Simulation summary

LAK on r²SCAN geometries gives an O atom (bonded to 2 In and 1 Ga; 3.82 Å from the defect) at an O vacancy holding one H (charge +1; as H on metal; the missing O was bonded to 3 In; nearest metals In at 2.0 Å, In at 2.1 Å, In at 2.3 Å, Zn at 3.1 Å and In at 3.1 Å) in amorphous InGaZnO4 (a-InGaZnO4) (remark: such values missed their lab check; a learned potential made the glass) a ¹⁷O quadrupolar coupling constant C_Q of 4.83 MHz.
optB88-vdW//r²SCAN+rVV10 gives the reaction O-H* + Hf(OiPr)4 → O-Hf(OiPr)3* + iPrOH (Hf(OiPr)4 = tetraisopropoxohafnium) on amorphous SiO2 with 4.1 OH per nm² (1.45 nm² cell) (remark: not checked against measurements; one patch of a glass that a learned potential made; the slab has a lower form) a reaction energy from the separated reactants to the adsorbed products of -2.40 eV, a ΔE_rxn (separated reactants → separated products) of -1.41 eV and a desorption energy of the gaseous by-product of 1.00 eV.